At the DFT (PBEsol) level, Y2ScZn in P4mm shows a ΔE_f of -0.15 eV/atom. At the MACE-MPA-0 (machine-learned potential) level, monoclinic Mo2Co3Rh3 in Pm shows a ΔE_f of -0.11 eV/atom. At the r2SCAN meta-GGA level, Nb5Ru in Cmmm shows a ΔE_f of -0.18 eV/atom. At the PBEsol+D3(BJ) level, monoclinic AsPSe3 in C2/m (remark: doubtful: it includes the strain energy of another functional's geometry) shows a ΔE_f of 0.00 eV/atom. According to r²SCAN+SOC, trigonal Au3In4Bi3 in P3m1 (remark: doubtful: it includes the strain energy of another functional's geometry) has a ΔE_f of -0.06 eV/atom. According to MACE-MPA-0 (machine-learned potential), tetragonal U2Ru2Sn in P4/mbm has a ΔE_f of -0.29 eV/atom. According to HSE06 hybrid DFT, monoclinic Mg2Cd4SeS4Te in Cm has a ΔE_f of -0.92 eV/atom. At the mBEEF level, cubic Zr4Ag3Pd5Sn4 in P-43m shows a ΔE_f of -0.61 eV/atom. At the DFT (PBEsol) level, tetragonal CuO in I4/m shows a ΔE_f of -0.53 eV/atom. Experimentally, CuO (monoclinic, C2/c) has a formation enthalpy of -155 kJ/mol, or -0.803 eV/atom (298 K). At the WC level, orthorhombic Ag3AuAl2 in Amm2 (remark: doubtful: it includes the strain energy of another functional's geometry) shows a ΔE_f of -0.19 eV/atom. According to DFT-LDA, monoclinic Nb4Se3S5 in Cm (remark: doubtful: it includes the strain energy of another functional's geometry) has a ΔE_f of -1.03 eV/atom. According to DFT (PBEsol), rhombohedral HgInPSe in R3m has a ΔE_f of -0.22 eV/atom.